Computed values

formula & system & functional & remark & C_Q (e²qQ/h) of ¹⁷O [MHz] & quadrupolar asymmetry \\
\hline
amorphous oxide of In and Zn in the atomic ratio 2:1 & O atom (bonded to 3 In; 2.83 Å from the defect) at interstitial H (charge -1; as H on metal; nearest metals Zn at 1.9 Å, In at 2.0 Å, Zn at 2.1 Å, Zn at 2.8 Å and In at 3.3 Å) & r2SCAN meta-GGA & such values missed their lab check; a learned potential made the glass; usually not the lowest form at this charge & 3.61 & 0.41 \\
Ga$_{2}$O$_{3}$ with an amorphous structure & O atom (bonded to 3 Ga; 3.20 Å from the defect) at an O vacancy holding two H (charge +2; as one H on metal and a hydroxyl; the missing O was bonded to 3 Ga; nearest metals Ga at 1.8 Å, Ga at 1.8 Å, Ga at 2.3 Å, Ga at 2.9 Å and Ga at 3.3 Å) & r2SCAN meta-GGA & such values missed their lab check; a learned potential made the glass & 4.36 & 0.85 \\